{"formula": "gas-phase reaction Ta(SiMe3)Cl4 → TaCl4 + SiMe3", "xc": "PBE0-D3(BJ)", "d_reactant(Ta-Si), leaving ligand [angstrom]": 2.668, "total Mayer-Wiberg bond order to the leaving ligand": 0.82, "relaxed stretching force constant of the bond being broken [N/m]": 124, "sum of Bader atomic charges over the leaving ligand in the reactant [e]": 0.15, "De (frozen fragment geometries) [kJ mol⁻¹]": 251}